Simulation summary

DFT-r2SCAN run on magnesium iron arsenide (MgFe₂As₂) (Pmma, no. 51) finished: calculated E_gap = 0.1 eV
DFT-r2SCAN run on cubic perovskite rubidium magnesium hydride finished: volume per atom = 14 Å3/atom